DFT results

amorphous HfO2 surface with an OH density of 6.7 nm⁻², tetrakis(dimethylamido)hafnium adsorbed on a full inhibitor layer of butanoic acid (bound by nPrCOOH + OH* → C4H7O2* + H2O; 5.0 per nm²), A = 1.19 nm² per cell | ωB97M-V//r2SCAN+rVV10 (remark: not checked against measurements; one patch of a glass that a learned potential made) | E_ads of the molecule (negative = bound) -0.81 eV